| formula | method | remark | ΔE_ads from the free atom (negative = exothermic) [eV] |
|---|---|---|---|
| a single Pd adatom on monolayer 1T-HfS2 | GGA-PBEsol | the same calculation in r2SCAN+rVV10 missed its lab check on metal adatoms | -4.042 |